Calculated properties

At the PET-OMat-S (machine-learned potential) level, tetragonal Ba₂Pd₄PBi₃ (P4mm) shows an E_f of -0.56 eV/atom.
According to DFT-LDA, NiCuAl (F-43m) has an E_f of 0.02 eV/atom.
At the PET-OMAD-S (machine-learned potential) level, rhombohedral CaPtZnGa (R3m) shows an E_f of -0.62 eV/atom.
At the DFT (PBE) level, rhombohedral PbTi₂SnO₆ (R32) shows an E_f of -2.26 eV/atom.
According to SevenNet-l3i5 (machine-learned potential), trigonal Sr₃ZrSn₂O₉ (P3̄m1) has an E_f of -2.53 eV/atom.
At the MACE-MPA-0 (machine-learned potential) level, trigonal GeSi₂ (P3m1) shows an E_f of 0.02 eV/atom.
At the PET-OMat-S (machine-learned potential) level, monoclinic Hg₂TeS (Cm) shows an E_f of -0.13 eV/atom.
At the DFT (PBE) level, HoFeTl (Pnma) shows an E_f of 0.07 eV/atom.
At the PW91 level, orthorhombic ScVB₄ (Pmmm) (remark: doubtful: it includes the strain energy of another functional's geometry) shows an E_f of -0.81 eV/atom.
At the rev-vdW-DF2 level, orthorhombic InB₃N₄ (Pmm2) shows an E_f of -0.18 eV/atom.
At the r2SCAN meta-GGA level, Sc2InN3 (P-3m1) shows an E_f of -1.41 eV/atom.
At the DFT (PBE) level, orthorhombic Pb₄SSeTe₂ (Pmm2) shows an E_f of -0.46 eV/atom.
According to PET-MAD-S 1.6 (machine-learned potential), tetragonal IrCuAl₂ (P4/mmm) has an E_f of -0.64 eV/atom.
At the r2SCAN+rVV10 level, rhombohedral SnHgS₂ (R3m) shows an E_f of -0.27 eV/atom.
According to DFT (PBE), monoclinic Ag₂PbO₂ (C2/c) has an E_f of -0.54 eV/atom.
At the PET-OMat-S (machine-learned potential) level, YNi2Al3 (P6/mmm) shows an E_f of -0.66 eV/atom.
According to TPSS, orthorhombic TaZr₃C₂Ge₂ (Cmm2) (remark: doubtful: it includes the strain energy of another functional's geometry) has an E_f of -0.09 eV/atom.
At the revTPSS level, hexagonal CoPd (P6̄m2) (remark: doubtful: it includes the strain energy of another functional's geometry) shows an E_f of 0.11 eV/atom.
According to DFT (PBE), trigonal HfZr₂S₅Se (P3m1) (remark: doubtful: it includes the strain energy of another functional's geometry) has an E_f of -1.59 eV/atom.
According to DFT (PBE), TaCu (Pm-3m) (started as P4/mmm) has an E_f of 0.20 eV/atom.
According to PET-MAD-S 1.6 (machine-learned potential), a sheet of NbReS4 has an E_f of -0.94 eV/atom.
According to AM05, tetragonal La₂RuAlO₆ (I4/m) (remark: doubtful: it includes the strain energy of another functional's geometry) has an E_f of -2.71 eV/atom.
According to PET-OMat-S (machine-learned potential), Nb5S4 (I4/m) has an E_f of -0.88 eV/atom.
According to r2SCAN+rVV10, chrysoberyl (BeAl₂O₄) (remark: doubtful: it includes the strain energy of another functional's geometry) has an E_f of -3.34 eV/atom. When it is measured, the formation enthalpy is -2301.2 kJ/mol (orthorhombic, 298 K).